Computed values

Y2Zn3Sn3 (Pmmm) | r2SCAN | ħω_p: 5.33 eV | root-mean-square Fermi velocity: 8.01 ×10⁵ m/s | bulk resistivity × electron mean free path: 15.0 ×10⁻¹⁶ Ω m² | minimum plasma frequency: 5.15 eV | maximum plasma frequency: 5.64 eV | ρ0λ along the best axis: 13.4 ×10⁻¹⁶ Ω m²
CeNpBr6 (C2/m) | r2SCAN+rVV10 | E_above_hull: 99 meV/atom | cohesive energy Ec: 4.24 eV per atom | density: 4.89 g/cm^3